Computed values

Calculations on the reaction Ni(SMe2)2* + 2 Cl* → Ni vacancy + NiCl2(SMe2)2(g) at a top Ni atom (originally bonded to 5 Cl) on (10-14) NiCl2 surface (1.44 nm² cell) with RPBE//r²SCAN+rVV10 (remark: not checked against measurements; another spin state is close in energy) yield an energy to desorb the etch product of 0.27 eV.

With rev-vdW-DF2//r²SCAN+rVV10, we obtain for the reaction Sr(acnac)* + F* → Sr vacancy + SrF(acnac)(g) (acnac = 4-iminopent-2-en-2-olate) at a top Sr atom (originally bonded to 7 F) on SrF2(111) (1.29 nm² cell) (remark: not checked against measurements) an energy to desorb the etch product of 5.26 eV.

With RPBE//r²SCAN+rVV10, we obtain for the reaction Zr(HCOO)* + 3 F* → Zr vacancy + ZrF3(HCOO)(g) at a top Zr atom (originally bonded to 6 F) on β-ZrF4 (100) surface (1.54 nm² cell) (remark: not checked against measurements) an energy to desorb the etch product of 0.79 eV.

Calculations on the reaction La(acac)* + 2 F* → La vacancy + LaF2(acac)(g) at a top La atom (originally bonded to 9 F) on (0001) LaF3 surface (1.33 nm² cell) with RPBE//r²SCAN+rVV10 (remark: not checked against measurements) yield an energy to desorb the etch product of 2.07 eV.

With HSE06-D3(BJ)//r²SCAN+rVV10, we obtain for the reaction Al(HCOO)3* → Al vacancy + Al(HCOO)3(g) at a top Al atom (originally bonded to 5 F) on fivefold-coordinated site on the α-AlF3 (01-12) surface (1.92 nm² cell) (remark: not checked against measurements; a state may be metastable) an energy to desorb the etch product of 4.67 eV.

With ωB97M-V//r²SCAN+rVV10, we obtain for the reaction La(CH3)2* + Cl* → La vacancy + LaCl(CH3)2(g) at a top La atom (originally bonded to 8 Cl) on (10-10) LaCl3 surface (1.96 nm² cell) (remark: not checked against measurements) an energy to desorb the etch product of 5.01 eV.

Calculations on the reaction Mg(OCH3)2* + 2 H* (on O) → Mg vacancy holding 2 H + Mg(OCH3)2(g) at a top Mg atom (originally bonded to 5 O) on clean MgO(100) (1.41 nm² cell) with r²SCAN+rVV10 (remark: not checked against measurements; a state may be metastable) yield an energy to desorb the etch product of 3.94 eV.

With RPBE//r²SCAN+rVV10, we obtain for the reaction Cu(hfac)(PMe3)* → Cu(hfac)(PMe3)(g) at the added Cu atom (originally bonded to 3 Cu) on adatom on Cu(111) (1.37 nm² cell) (remark: not checked against measurements; a state may be metastable) an energy to desorb the etch product of -0.40 eV.

Calculations on the reaction Ga(HCOO)2* + F* → Ga vacancy + GaF(HCOO)2(g) at a top Ga atom (originally bonded to 3 F and 2 O) on fluorinated β-Ga2O3(010) with 11.6 F/nm² (1.37 nm² cell) with ωB97M-V//r²SCAN+rVV10 (remark: not checked against measurements; the surface is metastable, as it has a lower form) yield an energy to desorb the etch product of 5.91 eV.

With HSE06-D3(BJ)//r²SCAN+rVV10, we obtain for the reaction Sn(acac)* + 3 F* → Sn vacancy + SnF3(acac)(g) at a top Sn atom (originally bonded to 6 F) on (001) SnF4 surface (1.65 nm² cell) (remark: not checked against measurements) an energy to desorb the etch product of 4.11 eV.

With RPBE//r²SCAN+rVV10, we obtain for the reaction Ti(CF3COO)4* + 4 H* (on O) → Ti vacancy holding 4 H + Ti(CF3COO)4(g) at a top Ti atom (originally bonded to 5 O) on adsorbate-free rutile-type TiO2(110) (1.15 nm² cell) (remark: not checked against measurements; a state may be metastable; crowded by its periodic images; sensitive to the slab's thickness) an energy to desorb the etch product of 0.15 eV.

Calculations on the reaction Zn(hfac)* + F* → ZnF(hfac)(g) at the added Zn atom (originally bonded to 5 F) on ZnF2(110) + 1 ZnF2 unit (1.65 nm² cell) with ωB97M-V//r²SCAN+rVV10 (remark: not checked against measurements) yield an energy to desorb the etch product of 2.80 eV.

With r²SCAN+rVV10, we obtain for the reaction Al* + 3 F* → Al vacancy + AlF3(g) at a top Al atom (originally bonded to 2 O and 2 F) on a-Al2O3 surface, F surface density 7.2 nm⁻² (1.11 nm² cell) (remark: not checked against measurements; one patch of a glass that a learned potential made; the surface is metastable, as it has a lower form) an energy to desorb the etch product of 3.32 eV.

With r²SCAN+rVV10, we obtain for the reaction Zn(acnac)* + F* → Zn vacancy + ZnF(acnac)(g) (acnac = 4-iminopent-2-en-2-olate) at a top Zn atom (originally bonded to 4 F and 1 O) on fluorinated (10-10)-oriented wurtzite ZnO, fluorine areal density 11.9×10¹⁴ cm⁻² (1.34 nm² cell) (remark: not checked against measurements; the surface is metastable, as it has a lower form) an energy to desorb the etch product of 2.79 eV.

Calculations on the reaction Zn(TMEDA)* + 2 Cl* → Zn vacancy + ZnCl2(TMEDA)(g) (TMEDA = tetramethylethylenediamine) at a top Zn atom (originally bonded to 4 Cl) on δ-ZnCl2(100) (1.82 nm² cell) with ωB97M-V//r²SCAN+rVV10 (remark: not checked against measurements) yield an energy to desorb the etch product of 1.77 eV.

Calculations on the reaction Ba(acac)* + F* → Ba vacancy + BaF(acac)(g) at a top Ba atom (originally bonded to 7 F) on BaF2(111) (1.48 nm² cell) with r²SCAN+rVV10 (remark: not checked against measurements) yield an energy to desorb the etch product of 5.47 eV.

Calculations on the reaction ZrCl2* + 2 F* → ZrF2Cl2(g) at the added Zr atom (originally bonded to 6 F) on β-ZrF4(100) with one added ZrF4 unit (1.54 nm² cell) with HSE06-D3(BJ)//r²SCAN+rVV10 (remark: not checked against measurements) yield an energy to desorb the etch product of 1.53 eV.

With ωB97M-V//r²SCAN+rVV10, we obtain for the reaction Hf(CH3)2* + 2 F* → Hf vacancy + HfF2(CH3)2(g) at a top Hf atom (originally bonded to 6 F) on amorphous form of HfF4 (1.39 nm² cell) (remark: not checked against measurements; one site of one small amorphous model) an energy to desorb the etch product of 2.94 eV.

Calculations on the reaction Co(DME)* + 2 Cl* → Co vacancy + CoCl2(DME)(g) (DME = 1,2-dimethoxyethane) at a top Co atom (originally bonded to 5 Cl) on CoCl2(10-14) (1.49 nm² cell) with ωB97M-V//r²SCAN+rVV10 (remark: not checked against measurements) yield an energy to desorb the etch product of 2.81 eV.

With r²SCAN+rVV10, we obtain for the reaction Hf(hfac)4* → Hf vacancy + Hf(hfac)4(g) at a top Hf atom (originally bonded to 4 O and 3 Cl) on chlorinated m-HfO2(-111) with 9.2 Cl/nm² (1.31 nm² cell) (remark: not checked against measurements; crowded by its periodic images; includes the strain of a crowded layer; may include a rearrangement of the surface) an energy to desorb the etch product of 1.71 eV.

With HSE06-D3(BJ)//r²SCAN+rVV10, we obtain for the reaction ScI3* → Sc vacancy + ScI3(g) at a top Sc atom (originally bonded to 5 F) on ScF3(100) at its fivefold site (1.62 nm² cell) (remark: not checked against measurements; a state may be metastable; the vacancy's form may be peculiar to r2SCAN+rVV10) an energy to desorb the etch product of 5.14 eV.

With ωB97M-V//r²SCAN+rVV10, we obtain for the reaction In(CH3)3* → In vacancy + In(CH3)3(g) at a top In atom (originally bonded to 6 F) on (01-12) InF3 surface (1.17 nm² cell) (remark: not checked against measurements; a state may be metastable) an energy to desorb the etch product of 1.76 eV.

With r²SCAN+rVV10, we obtain for the reaction HfH2* + 2 F* → Hf vacancy + HfH2F2(g) at a top Hf atom (originally bonded to already come out onto the surface, 6.3 Å from its site, and has 6 F) on fluorinated monoclinic HfO2(-111) surface at a F coverage of 18.3 nm⁻² (in a rebuilt form of the surface, 1.31 nm² cell) (remark: not checked against measurements; the surface has many rebuilt forms, and lower ones may exist; the surface is metastable, as it has a lower form) an energy to desorb the etch product of 2.89 eV.

Calculations on the reaction Mg(NH3)2* + 2 Cl* → Mg vacancy + MgCl2(NH3)2(g) at a top Mg atom (originally bonded to 5 Cl) on (10-14) MgCl2 surface (1.56 nm² cell) with ωB97M-V//r²SCAN+rVV10 (remark: not checked against measurements; a state may be metastable) yield an energy to desorb the etch product of 2.89 eV.